Computed values

FeBe3Al2 (space group R-3m) / r2SCAN / magnetic moment per atom 0.1 μB/atom
GdRu2P2 (space group I4/mmm) / r2SCAN / magnetic moment per atom 0.0 μB/atom
tetragonal PbHf₃Si₄O₁₆ (space group P-4m2, #115) / r2SCAN+rVV10 / magnetic moment per atom 0.0 μB/atom
monoclinic CsBa₄Pt₄Au (space group Cm, #8) / PBE / magnetic moment per atom 0.0 μB/atom
MnP-type WP (space group Pnma) / PBE / magnetic moment per atom 0.0 μB/atom
SrLa2Rh3Si3 (space group Pmmn) / r2SCAN+rVV10 / magnetic moment per atom 0.0 μB/atom
Au2ZrCl6 (space group C2/m) / r2SCAN+rVV10 / magnetic moment per atom 0.0 μB/atom
t-LaNbO₄ / r2SCAN / magnetic moment per atom 0.0 μB/atom
tetragonal LaPd₂P₂ (space group I4/mmm, #139) / r2SCAN / magnetic moment per atom 0.0 μB/atom
Y5Th3Rh8 (space group Pm-3m) / r2SCAN+rVV10 / magnetic moment per atom 0.0 μB/atom
Rb2C2O4 (space group Pbam) / r2SCAN / magnetic moment per atom 0.0 μB/atom
CsLiY2O4 (space group P63mc) / r2SCAN / magnetic moment per atom 0.0 μB/atom